Computed values

Formula, Case, Functional, Remark, Arrhenius E_a for molecular desorption at 250 °C [eV], "lg(k_des/s⁻¹), molecular desorption, T = 150 °C", "lg(k_des/s⁻¹), molecular desorption, T = 250 °C", "lg(k_des/s⁻¹), molecular desorption, T = 350 °C", "lg(k_des/s⁻¹), molecular desorption, T = 450 °C"
OH-terminated amorphous SiO2 (4.1 OH nm⁻²), "bis(tert-butylimido)bis(dimethylamido)molybdenum adsorbed, 1.45 nm² cell", transition-state theory on HSE06-D3(BJ)//r2SCAN+rVV10, not checked against measurements; one patch of a glass that a learned potential made; the slab has a lower form, 1.34, 5.2, 8.3, 10.3, 11.8